When the (001) surface of rocksalt SnTe (t_film = 15.7 Å) is calculated with PBEsol, the surface energy is 0.26 J/m².

We ran SevenNet-l3i5 (machine-learned potential) on the (010) surface of Co4SiGe3 (Cm, #8) (t_film = 3.6 Å) and found that its surface energy is 1.38 J/m².

When the (010) surface of NbVO5 (Cm) (9.2 Å film) is calculated with PET-MAD-S 1.6 (machine-learned potential), the surface energy is 0.67 J/m².

We ran PBEsol on the (11-20) surface of GeBiTe2 (R-3m, #166) (t_film = 6.2 Å) and found that its surface energy is 0.46 J/m².

We ran PET-OMat-S (machine-learned potential) on the (100) surface of TiVO4 (Pmn21, #31) (t_film = 5.6 Å) and found that its surface energy is 0.30 J/m².

When the (110) surface of LiTiO2 (P4/mmm, #123) (t_film = 10.5 Å) is calculated with LDA (remark: doubtful: it includes the strain energy of another functional's geometry), the surface energy is 1.13 J/m².

When the (010) surface of MgZn3O4 (Amm2, #38) (t_film = 4.0 Å) is calculated with PBE, the surface energy is 2.60 J/m².

In the lab, Fe (δ, Im-3m) shows a mean surface energy of 2.22 J/m² (high temperature, printed temperature unit doubtful). We ran PET-OMat-S (machine-learned potential) on the (111) surface of Fe (Fm-3m, #225) (t_film = 3.9 Å) and found that its surface energy is 2.61 J/m².

When the (0001) surface of Zr3CN (R-3, #148) (t_film = 5.3 Å) is calculated with PET-OMat-S (machine-learned potential), the surface energy is 2.64 J/m².

We ran MACE-MPA-0 (machine-learned potential) on the (100) surface of beta-Ga2O3 (t_film = 17.9 Å) and found that its surface energy is 0.44 J/m².

Measurements on Au (fcc, Fm-3m) find a mean surface energy of 1.4 J/m². We ran revPBE+D3(BJ) on the (001) surface of Au (t_film = 10.3 Å) and found that its surface energy is 1.96 J/m².

We ran PET-OMat-S (machine-learned potential) on the (110) surface of Ti3MoCo2 (Fmm2) (4.3 Å film) and found that its surface energy is 1.99 J/m².

When the (0001) surface of Tl3Pb (P63/mmc, #194) (t_film = 5.6 Å) is calculated with rev-vdW-DF2 (remark: doubtful: it includes the strain energy of another functional's geometry), the surface energy is 0.35 J/m².

We ran PW91 on the (11-20) surface of MnFe3 (P-6m2, #187) (t_film = 3.7 Å) (remark: doubtful: it includes the strain energy of another functional's geometry) and found that its surface energy is 3.82 J/m².

We ran PBEsol+U on the (10-10) surface of RbFeMo2O8 (P-3m1) (14.6 Å film) (remark: doubtful: it includes the strain energy of another functional's geometry) and found that its surface energy is 1.98 J/m².

When the (100) surface of MoRuN2 (Pnnm, #58) (t_film = 4.9 Å) is calculated with PET-MAD-S 1.6 (machine-learned potential), the surface energy is 0.92 J/m².

We ran PBE on the (001) surface of ZrTi4N5 (I4/m, #87) (t_film = 6.4 Å) (remark: doubtful: it includes the strain energy of another functional's geometry) and found that its surface energy is 1.13 J/m².

We ran PBEsol on the (100) surface of Na3VO4 (I-42m) (10.0 Å film) and found that its surface energy is 0.73 J/m².

We ran PET-OMat-S (machine-learned potential) on the (010) surface of PtNi2Al3 (Cmmm) (18.5 Å film) and found that its surface energy is 1.54 J/m².

When the (110) surface of Ta2VC3 (I4/mmm, #139) (t_film = 8.7 Å) is calculated with PET-OMat-S (machine-learned potential), the surface energy is 1.13 J/m².

We ran PET-MAD-S 1.6 (machine-learned potential) on the (101) surface of Cu2TlSe2 (I4/mmm, #139) (t_film = 11.0 Å) and found that its surface energy is 0.41 J/m².

When the (010) surface of ScCoSi (Pnma, #62) (t_film = 5.9 Å) is calculated with PBEsol (remark: doubtful: it includes the strain energy of another functional's geometry), the surface energy is 2.29 J/m².

When the (001) surface of CrB-type NbB (t_film = 6.3 Å) is calculated with PBEsol, the surface energy is 3.59 J/m².

We ran PBEsol on the (001) surface of Co3Pd2 (C2/m, #12) (t_film = 4.1 Å) and found that its surface energy is 2.26 J/m².